Task: estimate the BLYP result for Li substituting for Zn (Li_{Zn}) (site 3 of 3) in monoclinic MgZn₃S₃Te (#6) (8.33% Li).
Answer: calculated width of the largest electronic gap close to EF 1.300 eV and calculated E_LUMO − E_HOMO 0.000 eV

Q: What does DFT-r2SCAN give for monoclinic ZrPbO₄ (#15)?
A: The calculated width of the largest electronic gap close to EF is 2.047 eV and the calculated E_LUMO − E_HOMO is 2.047 eV.

Q: What does DD-RSH-CAM give for orthorhombic KBa₂BiO₅ (#71)?
A: The calculated width of the largest electronic gap close to EF is 4.487 eV and the calculated E_LUMO − E_HOMO is 4.487 eV.

Task: estimate the DFT-HSE06 result for Ga substituting for Se (Ga_{Se}) (4-fold site) in monoclinic Bi₂Se₃O₁₀ (#15) (1 in 6).
Answer: calculated width of the largest electronic gap close to EF 3.561 eV and calculated E_LUMO − E_HOMO 0.000 eV

Q: What does AK13 give for Ir substituting for Mg (Ir_{Mg}) in MgSiO₃ ilmenite (1 in 14)?
A: The calculated width of the largest electronic gap close to EF is 1.998 eV and the calculated E_LUMO − E_HOMO is 0.000 eV.
As measured, undoped MgSiO3 (enstatite, Pbca) has a band gap of 8.8 eV (300 K, normal-incidence specular reflectance).

Task: estimate the DD-r²SCANH result for vanadium substituting for Nb in monoclinic Li₂NbO₃ (#12) (1 in 6) (remark: doubtful).
Answer: calculated width of the largest electronic gap close to EF 2.361 eV

Q: What does DFT-HSE06 give for MnNiSe2O8 (P-3m1) (remark: not the ground state)?
A: The calculated width of the largest electronic gap close to EF is 3.862 eV, the calculated E_LUMO − E_HOMO is 3.862 eV and the maximum spin magnetic moment on a single atom is 4.564 Bohr magnetons.

Q: What does DFT-HSE06 give for SrZnBiH (P3m1)?
A: The calculated width of the largest electronic gap close to EF is 1.114 eV and the calculated E_LUMO − E_HOMO is 1.114 eV.

Task: estimate the DFT-HSE06 result for Sb substituting for Zn (Sb_{Zn}) in orthorhombic CdZnGeO₄ (#74) (1 in 4).
Answer: calculated width of the largest electronic gap close to EF 1.608 eV and calculated E_LUMO − E_HOMO 0.000 eV

Task: estimate the HSEsol result for a neutral As antisite on the Ga site (As_{Ga}) (next to 2 As and 2 Sb) in monoclinic Ga₂Al₆As₅Sb₃ (#8) (32-atom cell) (remark: doubtful).
Answer: calculated width of the largest electronic gap close to EF 0.208 eV

Task: estimate the rMGGAC result for I substituting for Se (4-fold site) in SrSb2Se4 (Fdd2) (1 in 16).
Answer: calculated width of the largest electronic gap close to EF 1.276 eV and calculated E_LUMO − E_HOMO 0.000 eV

Task: estimate the DFT-r2SCAN result for Se substituting for Be (Se_{Be}) in wurtzite-derived BeSiN₂ (1 in 8).
Answer: calculated width of the largest electronic gap close to EF 1.951 eV and calculated E_LUMO − E_HOMO 1.951 eV